Calculated properties

Formula & Symmetry & System & Theory & Result \\
\hline
HgBe$_3$Te$_4$ & P$\bar{4}$3m, #215 & (1 0 0)-oriented surface & r2SCAN+rVV10 & surface energy 0.61 J/m² \\
Zn6Be21GeTe28 & R3 & - & r2SCAN & shear modulus 28 GPa; Young's modulus 72 GPa \\